Computed values

Q: What does r2SCAN on HSE06 geometries give for W substituting for Ga in zinc blende gallium(III) arsenide (#216) (q = +1, S = 1, ~Td)?
A: The net unpaired spin on all arsenic atoms combined is 0.11 electrons, the net unpaired spin on all gallium atoms combined is 0.32 electrons and the net unpaired spin on all tungsten atoms combined is 1.57 electrons.